DFT results

Compound; Symmetry; Functional; Average distance from Br to its 16 nearest neighbors [Å]
LaCN2Br; P21/m; DFT-r2SCAN; 3.362